Computed values

Crystal & Space group & Case & Functional & Result \\
\hline
Zr2RuGe2 & P4/mbm & +1% uniaxial strain along [110] & vdW-DF2 & density of states within about 0.2 eV of the Fermi level 0.344 states/eV per atom \\
rhombohedral C1 O1 S1 & R3m & (10-10) plane strained biaxially by +2% & r²SCAN+D3(BJ) & mean electron mass 1.73 electron masses \\